Simulation summary

W(110) with its terrace covered by 3.5 F per nm², etch step *WO2 + *F → WO2F(g) (the W is an adatom, and takes F from the terrace), 1.13 nm² surface cell; r²SCAN+rVV10 (remark: not checked against measurements; the open-shell product is less sure); overall reaction energy to the desorbed products: 5.55 eV; energy to desorb the gaseous product: 5.73 eV